DFT results

With DFT-HSE06, we obtain for interstitial Ir in diamond cubic Si (space group Fd-3m) (charge 0, spin 1/2, about Cs symmetry, nucleus: Ir with 6 Si at 2.33 to 2.44 Å, part of the defect, 2.33 Å from the atom with the most spin) (remark: transition-metal guests' couplings missed their lab check; much of the isotropic part may be the PAW potential's error; the PAW potential made test molecules' isotropic parts too large; the orbital term is left out, and may be large; the isotropic part lacks core polarization; in a test radical the isotropic part was over 25% off the all-electron value) an isotropic ¹⁹³Ir hyperfine coupling a of -46.1 MHz.